Simulation summary

## MoO$_{2}$Br$_{2}$/CH$_{3}$-covered tetragonal MoSi$_{2}$(112) (Si-terminated, 6.5 CH$_{3}$/nm²), 1.24 nm² surface supercell
rev-vdW-DF2 results
remark: the surface itself rearranges; the layer rearranges into a higher form than its reference, and a lower one may exist; it may split as it lands; the layer has a lower arrangement that the search missed; may include a further rebuilding of the surface
shortest adsorbate-to-substrate Mo–Si bond distance: 2.48 Å
shortest Mo(adsorbate)–Mo(surface) bond length: 2.81 Å
shortest adsorbate-to-substrate Br–Si bond distance: 2.39 Å
shortest adsorbate-to-substrate O–Si bond distance: 1.74 Å
shortest adsorbate-to-substrate O–Mo bond distance: 2.23 Å
d$_{max}$(Mo-Br) within the adsorbate: 2.85 Å